DFT results

| crystal | space group | theory | remark | formation energy from the elements [eV atom⁻¹] |
|---|---|---|---|---|
| Sc4YN5 | R-3m | MACE-MPA-0+D3(BJ) (machine-learned potential) | - | -2.0 |
| Al2BiLaO6 | P4/nbm | PBE+D3(BJ) | doubtful: it includes the strain energy of another functional's geometry | -2.7 |
| InSc4N5 | R-3m | PET-MAD-S 1.6 (machine-learned potential) | - | -1.8 |
| SnRuSr2O6 | P4/mmm | GGA-PBEsol | doubtful | -2.0 |